Simulation summary

* Pd5Se2 [No. 15]: r²SCAN mean atomic volume 16 A^3/atom
* ZnRhSc2 [No. 225], (110)-oriented surface, d_slab = 9.2 Å: PET-MAD-S 1.6 (machine-learned potential) surface formation energy 1.4 J/m²
* Sr2PbO4-type SnCd2O4, Co atom occupying a Cd lattice site (CoCd), 1 of 8 replaced: r²SCAN calculated largest eigenvalue gap in the neighborhood of the Fermi level 0.413 eV, calculated HOMO-LUMO gap 0.227 eV
* Ag6SrAs2 [No. 123], neutral Sr-site vacancy (VSr), 36-atom simulation cell: GGA-PBEsol electronic DOS in a window of about ±0.4 eV centered on the Fermi energy 0.333 states/eV per atom
* Pt2AgSn4 [R-3m], Sb substituting for Sn (4-fold site), 1 in 16: HSE06 substitution energy 0.3 eV
* Cu8Sn [I4/mmm], (001) surface, 5.6 Å film: r²SCAN surface formation energy 1.4 J/m²
* InCuGeO4 [No. 9], Sn atom occupying a Ge lattice site (SnGe), 1 of 4 replaced: r²SCAN substitution energy 1.1 eV
* In3TiMg2S8 [No. 166], neutral Mg-site vacancy (VMg), 28-atom simulation cell: r2SCAN+rVV10 net magnetic moment of the simulation cell (spin only) 0.000 μ_B, largest atomic spin magnetic moment 0.000 μ_B
* YPdBC [P4/nmm], neutral Pd-on-Y antisite, 32-atom cell: HSE06 electronic DOS in a window of about ±0.4 eV centered on the Fermi energy 0.165 states/eV per atom
* CuAgAl2STe3 [P1]: rMS-RPBEl (remark: doubtful: it includes the strain energy of another functional's geometry) formation energy per atom -0.4 eV per atom
* YAgZrS4 [Imma]: rMS-RPBEl calculated largest eigenvalue gap in the neighborhood of the Fermi level 0.765 eV, calculated HOMO-LUMO gap 0.765 eV
* TaSe2 [R-3m], sheet, 3 layers: HSEsol electronic DOS in a window of about ±0.2 eV centered on the Fermi energy 0.467 states/eV per atom
* Sn3IrLa, (100) slab, ~10 Å thick, indexed on the ordered crystal's axes, outermost Sn replaced by Cd: HSE12 calculated band gap 0.0 eV
* Mo3Nb2N5 [No. 187]: HSE06 electronic DOS in a window of about ±0.4 eV centered on the Fermi energy 0.373 states/eV per atom
* Ni3AgC [Pm-3m]: SevenNet-0 (machine-learned potential) mean atomic volume 11 A^3/atom
* TaSc2MgN4 [No. 10], neutral N-site vacancy (VN) (next to 2 Mg, 3 Sc and 1 Ta), 32-atom supercell, referenced to the pure elements: GGA-PBEsol defect formation enthalpy ΔHf 3.7 eV
* double perovskite ScCa2SbO6, (010)-oriented surface, d_slab = 8.5 Å: r2SCAN+D3(BJ)-ATM electron affinity 3.6 eV
* LaYRhCu [F-43m], (110) surface, 4.9 Å film: r²SCAN E_vac − EF 2.6 eV
* In3Te [No. 166], (11-20)-oriented surface, d_slab = 4.1 Å: GGA-PBEsol calculated band gap 0.0 eV
* BaSrMg4 [F-43m]: vdW-DF-cx electronic DOS in a window of about ±0.4 eV centered on the Fermi energy 0.813 states/eV per atom
* Ca3Cu2Zn2Sb4 [P-3m1], neutral Zn-on-Sb antisite (4-fold site), 44-atom cell, from the pure elements: GGA-PBEsol defect formation enthalpy ΔHf 1.4 eV
* Cd2PdPt3Y2 [No. 8]: PET-MAD-S 1.6 (machine-learned potential) mean atomic volume 20 A^3/atom
* tetragonal BaO2 [I4/mmm], Hf substituting for Ba, 1 in 16: HSE06 (remark: doubtful: a hybrid seldom loses a moment, so this one has probably kept a false state from its start) calculated largest eigenvalue gap in the neighborhood of the Fermi level 2.864 eV, calculated HOMO-LUMO gap 2.864 eV, net magnetic moment of the simulation cell (spin only) 0.000 μ_B, largest atomic spin magnetic moment 0.732 μ_B
* Al5AuIrLa [No. 44], (100)-oriented surface, d_slab = 10.3 Å: GGA-PBEsol E_vac − EF 4.3 eV
* Ni4Nb2TiZrSi8 [No. 107]: HSE06 electronic DOS in a window of about ±0.4 eV centered on the Fermi energy 0.414 states/eV per atom
* Zn2WMoN4 [P-6m2], (11-20) surface, 5.8 Å film: rev-vdW-DF2 E_vac − EF 4.3 eV
* Ag3ScAs2O7N [No. 8], two solute atoms far from each other: GW (G0W0 from r2SCAN) (remark: doubtful) calculated largest eigenvalue gap in the neighborhood of the Fermi level 1.304 eV, calculated HOMO-LUMO gap 1.304 eV
* Zr2O [No. 136], (001)-oriented surface, d_slab = 9.8 Å: r²SCAN E_vac − EF 3.3 eV
* SrCa4S5 [C2/m], (010) surface, 8.1 Å film: HISS electron affinity 1.7 eV
* Ti4CoCu3 [I4mm]: GGA-PBEsol electronic DOS in a window of about ±0.4 eV centered on the Fermi energy 0.933 states/eV per atom
* Bi2PdCa6, (10-10) slab, ~7 Å thick, indexed on the ordered crystal's axes, outermost Ca replaced by Y: GGA-PBEsol calculated band gap 0.0 eV
* ZnHgMg2S4 [No. 121]: HSE06 calculated band gap 2.8 eV